Computed values

tetragonal SnCdHg2Se4 in I-42m by r²SCAN → mixing energy relative to SnHg3Se4 and SnCd3Se4 in the I-42m structure 3.227 meV per atom